DFT results

Compound & Space group & Case & Method & Interatomic distance d_N–Si from the defect N, averaged over 3 adjacent Si atoms [Å] \\
\hline
4H-SiC & P63mc & Si on C's site next to interstitial N, 4H polytype, charge +1, C1 symmetry & RPBE at r2SCAN's lattice & 1.715 \\